At the LDA on r2SCAN+rVV10 geometries level, a shorted capacitor of polar (Pca21) Hf0.5Zr0.5O2 (001) between Ta-ended TaN(111) electrodes (8 cation planes thick, ordered alloy, rock-salt TaN strained to fit the film, abrupt single-domain model, polarization counted from cubic fluorite, with 1/2 O removed for each outermost cation at its top interface, polarized away from the top interface) (remark: the same calculation in HSE06 missed its lab check; an electrode reconstructed) shows an electron injection barrier at the electrode from which the polarization points away of 1.01 eV, an n-type Schottky barrier with polarisation pointing towards the interface of 1.54 eV, a φ_Bp at the interface where P points from the electrode into the film of 2.99 eV and a hole barrier Φ_h at the interface with positive bound polarization charge of 2.46 eV.

According to ωB97X-D3(BJ), gaseous GeCl3(hfac)⁺ (doublet, cation of: trichloro(hexafluoroacetylacetonato)germane) has a smallest ∠(Cl–Ge–O) of 71 degrees, a widest Cl–Ge–O angle of 164 degrees and an angle subtended at Ge by two O atoms of 67 degrees.

At the rev-vdW-DF2//r2SCAN+rVV10 level, the etch step *GaF + HF(g) → *GaF-F + H (on 1 As) (HF splitting its H-F bond; once the site has reacted with 1 HF) on bare GaAs(110) (1.35 nm² cell) (remark: not checked against measurements; other bonds change too; the product isn't quite the equation's) shows an E_rxn (product minus isolated reactants) of -0.59 eV.

At the r2SCAN+rVV10 level, a free-standing graphene membrane with a 21.8° 5-7 tilt grain boundary and one Si atom (position: landing site) shows a frozen-sheet ν̃_harm of the highest guest mode of 380 cm-1, a 2nd highest harmonic wavenumber of the guest with the sheet frozen of 168 cm-1 and an ω_harm of the guest (3rd highest mode, frozen sheet) of 152 cm-1.

According to r2SCAN+rVV10//rev-vdW-DF2, the reaction 1/14 Mo5Si3(s) + Si2Cl6(g) → 5/14 MoSi2(s) + 3/2 SiCl4(g) (remark: not checked against measurements) has a ΔE_elec of reaction of -0.45 eV, a reaction Gibbs energy at 200 °C with all gaseous species at partial pressures of 1 bar of -0.70 eV, a reaction Gibbs energy at 300 °C with all gaseous species at partial pressures of 1 bar of -0.75 eV and a reaction Gibbs energy at 400 °C with all gaseous species at partial pressures of 1 bar of -0.79 eV.

At the DD-r2SCAN level, a substitutional Cr impurity at the Sn site (Cr_{Sn}) in rutile SnO2 (spin magnetic moments of 2 and 1 μB in charge states +2 and +1, respectively) (remark: the spin is unsure; such values missed their lab check) shows a free-to-bound emission linewidth at 0 K (electron capture in charge state +2) of 0.51 eV.

At the RPBE-D3//r2SCAN+rVV10 level, AlMe2(OiPr) adsorbed on α-cristobalite SiO2(101) with 4.9 F per nm² (not dissociated, surface concentration 0.61E14 cm-2) (remark: not checked against measurements; counts from the monomer, though the vapour can be largely dimers) shows a ΔE_ads (negative means binding) of -0.83 eV.

According to DFT (r2SCAN), interstitial N in WC [P-6m2] (N takes a site of C and pushes that atom out, under 1 bar each of NH3 and H2, if no compound forms) (remark: not checked against measurements) has a log10 of the equilibrium concentration of dissolved N in atoms per host atom at 100 °C of -61.1, a log10 of the equilibrium concentration of dissolved N in atoms per host atom at 400 °C of -33.5 and a log10 of the equilibrium concentration of dissolved N in atoms per host atom at 800 °C of -20.6.

According to r2SCAN+rVV10, BCl3 adsorbed on bare zinc-blende ZnS(110) (coverage 0.82 per nm², intact) (remark: this method missed its lab check) has a ΔE_ads (negative means binding) of -0.94 eV.

According to HISS, interstitial H near the Al2O3/InP(001) interface, the InP being In-terminated (9.1 Å into the InP from interface 1, the upper cation-terminated (001) face of InP against Al2O3, bonded to 1 P at charge +1, bonded to 1 In at charge -1) (remark: one site in one model; shallow levels aren't counted; its depth differs with its charge) has a stable charge state at the VBM of InP of 1 e and a q (E_F at InP CBM) of -1 e.

According to rev-vdW-DF2, an ordered monolayer of the carboxylic acid C7HF5O2 (R-COOH → RCOO* + ½ H2, R = pentafluorophenyl) on pristine (0001) facet of Ru (surface density 3.17 molecules per nm², 2 in each cell) (remark: this kind of calculation missed its lab check; such changes were mostly too negative) has a work function difference (coated minus uncoated) of -0.06 eV.

According to hybrid DFT (HSE06), Li on Ga's site next to interstitial Li in wurtzite GaN [P63mc] (in its lowest form at each charge) (remark: not checked against measurements) has a formation energy relative to the unstrained crystal at -1.5% hydrostatic volume strain, charge +1, Fermi energy at the valence band edge of 131 meV, a formation energy relative to the unstrained crystal at +1.5% hydrostatic volume strain, charge +1, Fermi energy at the valence band edge of -135 meV, a formation energy at -2% (001) biaxial strain relative to the unstrained crystal, charge state +1, Fermi level at the valence band maximum of 358 meV, a formation energy at +2% (001) biaxial strain relative to the unstrained crystal, charge state +1, Fermi level at the valence band maximum of -260 meV, a ΔE_form (-1% strain, uniaxial stress ∥ [100], q = +1, E_F at VBM, most stable orientation) of 93 meV and a ΔE_form (+1% strain, uniaxial stress ∥ [100], q = +1, E_F at VBM, most stable orientation) of -34 meV.

According to HSE06 on r2SCAN geometries, aluminum on the cadmium sublattice at the Cd-core 30° Shockley partial dislocation in CdTe [F-43m] (Burgers vector 1/6⟨112⟩, line along ⟨110⟩, glide plane (111), core structure: glide set, unreconstructed, one defect per 18.5 Å of line) (remark: the same calculation in r2SCAN missed its lab check in Si; includes the potential of a charged line, which depends on the cell) has a binding energy to the dislocation (positive = attractive) at a Fermi level 0.38 eV above the VBM of -0.15 eV and a binding energy to the dislocation (positive = attractive) at a Fermi level 1.46 eV above the VBM of 0.76 eV.

According to hybrid DFT (HSE06), a substitutional Hg impurity at the Mg site (Hg_{Mg}) in B1 MgO (charge +1, spin 1/2, about D4h symmetry, nucleus: O with 5 Mg at 2.09 to 2.17 Å and 1 Hg at 2.17 Å, 2.17 Å from the atom with the most spin, mean of 4 alike) has an isotropic hyperfine parameter a for ¹⁷O of -37.3 MHz, a ¹⁷O dipolar hyperfine coupling T (A∥ = a_iso + 2T) of -31.6 MHz, a ¹⁷O quadrupole coupling constant of -5.87 MHz, a quadrupolar asymmetry parameter η_Q of 0.00, a net unpaired spin inside the atomic Voronoi polyhedron of 0.184 electrons and a s contribution to the site's PAW-sphere spin magnetisation of 0.006 electrons.

According to HISS, the •Si≡Si3 defect near the HfO2/Si(001) interface (0.7 Å into the Si from interface 2, the lower (001) face of Si against HfO2, total charge 0, reaction: among the atoms of Si-H + HCl, a step that breaks Si-H, O-H and Hf-Cl and forms Si-Cl, Hf-Cl, Hf-H and H-H) (remark: one path at one site in one model; a more direct path may be much lower; not checked against measurements) has a transition-state energy relative to the isolated neutral passivated site and gas-phase HCl of 1.51 eV.

At the r2SCAN-D4//ωB97X-D3(BJ) level, the pre-reactive complex for the protonolysis reaction ScBr3 + CH3CH2OH → Sc(CH3CH2O)Br2 + HBr in the gas phase (multiplicity: singlet) (remark: not checked against measurements) shows a 298 K enthalpy referenced to the isolated reactants of -144.7 kJ mol⁻¹.

At the rev-vdW-DF2 level, atomic H adsorbed on Si-terminated MnP-type RhSi(011) (axes b < a < c) precovered with 15.2 Si per nm² (periodic surface cell of 1.58 square nanometres) shows a minimum adsorbate–surface H–Si distance of 1.50 Å.

According to r2SCAN+rVV10, the reaction Si-O + CH3OH → Si-OCH3 + H-O of one molecule with one Si-O bond in amorphous SiO2 with one OH group to six Si (modelled as Si36O75H6) (at one 1.61 Å bond picked for a low product, with the attacked Si bonded to 4 O, and the leaving O to 2 Si at an angle of 141° to the bond) (remark: this method missed its lab check on reaction energies; the glass is a bond-switching model) has a ΔG_rxn (25 °C, each gas at 1 bar) of -0.14 eV, a ΔG_rxn (400 °C, each gas at 1 bar) of 0.51 eV and a ΔG_rxn (900 °C, each gas at 1 bar) of 1.32 eV.

According to DFT (r2SCAN), Ar hopping between interstitial positions in zinc-blende InP (path: the lowest for long-range travel, charge 0) (remark: a rival form or path lies close; this method missed its lab check) has a migration barrier at a hydrostatic volumetric strain of -1.5% of 1.046 eV, a migration barrier at a hydrostatic volumetric strain of +1.5% of 0.979 eV, a migration energy at -2% biaxial strain in the (001) plane for the most favorable orientation of 1.016 eV, a migration energy at +2% biaxial strain in the (001) plane for the most favorable orientation of 0.905 eV, a diffusion barrier for the most favourable orientation under uniaxial [110] loading, strain -1% of 0.983 eV and a diffusion barrier for the most favourable orientation under uniaxial [110] loading, strain +1% of 0.956 eV.

At the DFT (r2SCAN) level, monoclinic (P21/c) ZrO2 with Sc on 12.5% of the cation sites and Mo on 6.25% of the cation sites (stress-free, one quasi-random Zr26Sc4Mo2O64 cell) (remark: not checked against measurements) shows a mean electronic dielectric constant of 5.05.

According to DFT (r2SCAN), a substitutional Au impurity at the Al site (Au_{Al}) in ordered In0.25Al0.75P [P-43m] (atomically ordered alloy) (remark: this charge state isn't settled) has a nearest-neighbour Au–P distance, charge state 0 of 2.44 Å and a displacement of Au from the lattice site in charge state 0 of 0.04 Å.

According to hybrid DFT (HSE06), an O–Ti defect pair (O_{S}–Ti_{Mo}) in 2H-MoS2 [P63/mmc] (2H polytype, at the measured lattice, charge 0, Cs symmetry, local vibrational mode: the 2nd highest of 4) (remark: may lie within the host's longitudinal optical band) has a vibrational frequency in the harmonic approximation of 496 cm-1.

At the DFT-PBEsol level, the band of the O-H stretch of hydrogen-bonded OH bonded to two Al and Hf (the lower in wavenumber of 2 such; one mode per cell) at the reacting site after the step O-H* + Hf(OMe)4 → O-Hf(OMe)3* + MeOH on hydroxylated α-Al2O3(0001), with 15.3 bridging OH per nm² (1.4 nm² cell) (remark: not checked against measurements; the product may have lower forms; rough, from few k-points) shows a total in-plane IR intensity per cell (both components added) of 270 km/mol.

According to harmonic transition-state theory on r2SCAN+rVV10//rev-vdW-DF2, the reaction SiF2I2* → SiFI2* + F* on Si/Ti-terminated Ti5Si3(0001) (remark: the same calculation in rev-vdW-DF2 missed its lab check on barriers; run without spin, with rev-vdW-DF2's change with spin added; the program warned about an electronic state; the barrier may be too low, as DFT didn't follow the whole path; it probably has a faster way to split) has a lg(k_rev/s⁻¹) at 300 °C, site-normalised, unit coverages of -3.9 and a log10 of the fraction of gas-phase collisions with the surface that lead to reaction at 300 °C of 0.0.